Calculated properties

Crystal	Case	Method	Remark	Formation energy referenced to half an isolated O2 molecule [eV]
ZrSiO4	neutral O vacancy defect, zircon-type, q=0	HSE06	this method missed its lab check	5.91